Calculated properties

According to DFT-r2SCAN, Rh3AuGa2 (space group P4/mmm) has a maximum ρλ over the transport axes of 20.8 ×10⁻¹⁶ Ω m². According to DFT-r2SCAN, CuMg2V2O8 (space group P21/c) has a spontaneous magnetization of 0.081 T. According to DFT-r2SCAN, YRuCuSi2 (space group I-4m2) has a reflectivity (450 nm) of 41 %, a reflectivity (550 nm) of 50 %, a reflectivity (633 nm) of 52 % and a reflectivity (650 nm) of 52 %. According to DFT-r2SCAN, BaMg3Zn2 (space group C2/m) has a nearest-neighbour Zn–Zn distance of 2.52 Å, a d_NN(Mg–Zn) of 2.77 Å and a d_NN(Ba–Zn) of 3.60 Å. At the DFT-r2SCAN level, LiErS2 (space group R-3m) shows a G of 33.3 GPa, an E of 82.8 GPa, a Poisson ratio of 0.24, a theoretical density of 4.97 g/cc, a K of 51.9 GPa and an elastic anisotropy index Aᵁ of 0.81. At the r2SCAN+rVV10 level, Sr5Sn2Te2 (space group Cmce) shows a Sn 5s electron count per atom (filled states) of 1.6, an occupied Sn 5s band center relative to the valence band maximum of -6.54 eV, a Sn 5p electron count per atom (filled states) of 4.1, an occupied Sn 5p band center relative to the valence band maximum of -1.03 eV, a Te 5s electron count per atom (filled states) of 1.8 and an occupied Te 5s band center relative to the valence band maximum of -11.30 eV. At the DFT-r2SCAN level, La3PdCu3 (space group Imm2) shows a principal component of the electric field gradient at the palladium site of 9.45 ×10²¹ V/m², a η_Q(Pd) of 0.30, an unsigned quadrupole coupling constant (QCC) of Pd of 151 MHz and a position of the highest-frequency peak in the palladium NQR spectrum of 44.4 MHz. According to DFT-r2SCAN, CaFe6Al6 (space group Immm) has a spontaneous magnetization of 0.75 T and a spin polarisation P(E_F) of -8 %. According to DFT-HSE06, C18H16Cl2N2O10 (space group P-1) has a calculated smallest direct band-gap energy E_g,dir of 2.83 eV and a calculated band gap in the presence of spin-orbit coupling of 2.81 eV. According to DFT-r2SCAN, Cu2InS3 (space group Cc) has an occupied S 3p band center relative to the Fermi level of -3.66 eV. At the r2SCAN+rVV10 shifted to the HSE06 gap level, C12H14N2O8S2 (space group P21/c) shows a refractive index n_b at 589 nm of 1.61, a refractive index (589 nm, 32° from c) of 1.71 and an index of refraction at 32° to the a-axis for a wavelength of 589 nm of 1.83. At the DFT-r2SCAN level, Ni7Sn8 (space group P2/m) shows a mean Bader effective charge Q_B of Ni of -0.38 e and a mean Bader effective charge Q_B of Sn of 0.33 e. According to r2SCAN+rVV10, AsTeAt (space group P3m1) has a ΔE(VB1–VB2) of 0.36 eV. At the DFT-r2SCAN level, NaAcO2 (space group I41/amd) shows a distance to the convex hull of 0.0 meV/atom, an E_coh of 5.37 eV atom⁻¹, a theoretical density of 6.41 g/cc and a formation energy per atom including spin-orbit coupling of -2.797 eV atom⁻¹. According to DFT-r2SCAN, Rb3ThF7 (space group Cm) has a F 2p electron count per atom (filled states) of 5.6 and an occupied F 2p band center relative to the valence band maximum of -0.72 eV. According to DFT-r2SCAN, La2Pt2In (space group Cmmm) (remark: metallic, and in good metals electrons carry most of the heat) has a B/G of 2.78, a longitudinal acoustic velocity of 3.41 km s⁻¹, a sound velocity v_T (shear mode) of 1.68 km s⁻¹, an average elastic wave velocity v_m of 1.89 km s⁻¹, a Debye temperature of 191 K and a minimum lattice contribution to the thermal conductivity of 0.43 W/(m K).